[DD-RSH-CAM] ordered Ga0.25Al0.75P (P-43m, #215), substitutional Au on the Al site, ordered phase of the alloy: distance from the Au atom to its nearest neighbour, P (charge -2) = 2.44 Å, displacement of the Au atom from the lattice site (charge -2) = 0.01 Å